1. Mg6Ni16As7 [Fm-3m, No. 225]: r2SCAN L* (CIELAB colour) 76, a* coordinate in CIELAB color space 0.00, CIELAB b* 0.00, CIE 1976 a,b chroma 0.00
2. BaPdSnBi [Cmcm, No. 63]: r2SCAN+rVV10 L* (CIELAB colour) 77, a* coordinate in CIELAB color space 0.00, CIELAB b* 9, CIE 1976 a,b chroma 9
3. Ti3S4 [P63/m, No. 176]: r2SCAN L* (CIELAB colour) 67, a* coordinate in CIELAB color space -3, CIELAB b* 3, CIE 1976 a,b chroma 5
4. HfGa7 [Fm-3m]: r2SCAN L* (CIELAB colour) 90, a* coordinate in CIELAB color space 3, CIELAB b* 2, CIE 1976 a,b chroma 4
5. PdPt5Cu6 [P2/m, No. 10]: r2SCAN L* (CIELAB colour) 83, a* coordinate in CIELAB color space 3, CIELAB b* 7, CIE 1976 a,b chroma 7
6. Ca2Au7Zn [P-4m2, No. 115]: r2SCAN L* (CIELAB colour) 80, a* coordinate in CIELAB color space 1, CIELAB b* 14, CIE 1976 a,b chroma 14
7. Zr2NiP [P21/m, No. 11]: r2SCAN L* (CIELAB colour) 71, a* coordinate in CIELAB color space 4, CIELAB b* -2, CIE 1976 a,b chroma 5
8. La4PtTe2S [P2/m]: r2SCAN+rVV10 L* (CIELAB colour) 51, a* coordinate in CIELAB color space 9, CIELAB b* -13, CIE 1976 a,b chroma 16
9. Ca8RhSn2 [C2/m, No. 12]: r2SCAN L* (CIELAB colour) 75, a* coordinate in CIELAB color space 0.00, CIELAB b* -1, CIE 1976 a,b chroma 1
10. Hf2AgZn6 [P6/mmm]: r2SCAN L* (CIELAB colour) 78, a* coordinate in CIELAB color space 0.00, CIELAB b* 5, CIE 1976 a,b chroma 5
11. Sc3Pt4Zn4 [Immm, No. 71]: r2SCAN L* (CIELAB colour) 82, a* coordinate in CIELAB color space -1, CIELAB b* 8, CIE 1976 a,b chroma 8
12. AuIn5 [C2/m, No. 12]: r2SCAN L* (CIELAB colour) 94, a* coordinate in CIELAB color space 0.00, CIELAB b* 0.00, CIE 1976 a,b chroma 0.00
13. Sr4Fe3InO12 [Im-3m, No. 229]: r2SCAN+U L* (CIELAB colour) 53, a* coordinate in CIELAB color space 5, CIELAB b* -24, CIE 1976 a,b chroma 24
14. Pd12Ga3Sb [P4/mmm, No. 123]: r2SCAN L* (CIELAB colour) 84, a* coordinate in CIELAB color space 0.00, CIELAB b* -1, CIE 1976 a,b chroma 1
15. Tb2Al3Si2 [C2/m, No. 12]: r2SCAN L* (CIELAB colour) 80, a* coordinate in CIELAB color space 0.00, CIELAB b* -1, CIE 1976 a,b chroma 1
16. Mo4Al [I4/m]: r2SCAN L* (CIELAB colour) 83, a* coordinate in CIELAB color space -1, CIELAB b* 3, CIE 1976 a,b chroma 3